amorphous SiO2 with 4.1 OH per nm², band of the antisymmetric C-H stretch of CH3 bonded to O (the lower in wavenumber of 2 such; one mode per cell) at the reacting site after the step O-H* + O-Hf(OMe)3* → (O)2Hf(OMe)2* + MeOH (earlier: Hf(OMe)4 monomer binds at O-H and loses OMe as MeOH), 1.5 nm² cell; PBEsol (remark: not checked against measurements; one small patch, and a learned potential made the glass; the product may have lower forms; rough, from few k-points); IR band intensity per simulation cell (sum over both field directions parallel to the surface) 13 km/mol